rev-vdW-DF2 gives the (001) surface plane of orthorhombic NbTi₂Si₆ [#21] (slab thickness = 19.7 Å) a workfunction of 3.98 eV.

HISS predicts that tetragonal SnCdRb₂Te₄ [#121] has an electron effective mass of 0.36 m_e.

r2SCAN gives a neutral O interstitial in Ti4NiAgAl6 [Imm2] (24-atom cell) a maximum host-atom displacement Δr_max of 0.306 Å.

TM gives the (100) surface plane of tetragonal CoRhSrAs₂ [#119] (slab thickness = 3.9 Å) a net magnetization of 0.24 Bohr magnetons per atom.

r2SCAN gives a neutral vacant Cu site in monoclinic Cu₂ThBa₂Se₅ [#12] (30 atoms per supercell, pure elements as reference) an energy of formation of 0.69 eV.

PBEsol gives orthorhombic BiSn₂Ag [#63] an E_f of 0.01 eV/atom.

HSE06 predicts that a neutral Sn vacancy in Zr2Ni2Sn [P42/mnm] (40-atom cell, from the pure elements) (remark: doubtful: it includes the strain energy of another functional's geometry) has an energy of formation of 3.77 eV.

HSE06 predicts that a neutral vacant Te site in a sheet of LaTe₂S (32 atoms per supercell, pure elements as reference) (remark: doubtful: it includes the strain energy of another functional's geometry) has an energy of formation of 0.59 eV.